Simulation summary

Within rVV10, CdGeN₂ in #160 (on the lattice of ZnGeN2) is found to have a density of states within about 0.2 eV of the Fermi level of 0.098 states/eV per atom.
InAl₃AsSb₃ in #8 was studied in r2SCAN meta-GGA, where its mean distance from In to its 4 nearest neighbours equals 2.773 Å and its mean distance from Al to its 4 nearest neighbours equals 2.626 Å.
BaV2O6 in Pbam was studied in HSE06 hybrid DFT (remark: without LO-TO splitting), where its highest zone-center phonon equals 1038 cm-1.
Within PET-OMat-S+D3(BJ) (machine-learned potential), AlGa₅N₂P₄ in #156 (+1.6% biaxial strain in the (11-20) plane, other dimensions held) is found to have a lowest optical phonon at the zone centre (negative if imaginary) of 49.59 cm⁻¹.
CdCaSrS₃ in #15 (on the lattice of SrCaMgS3) was studied in r2SCAN meta-GGA (remark: without LO-TO splitting), where its highest zone-center phonon equals 301 cm-1.
NbRh5 in Cmmm (+2.4% biaxial strain in the (001) plane) was studied in PET-OMAD-S (machine-learned potential), where its energy relative to the unstrained cell equals 19.92 meV/atom and its mean in-plane stress, positive in tension equals 8.950 GPa.
Within PBEsol+DMFT, InPdHf₂ in #123 (on the lattice of Hf2CuIn) is found to have a theoretical band gap of 0.00 eV.
Within DFT-LDA, NiGe in #198 is found to have a theoretical band gap of 0.00 eV.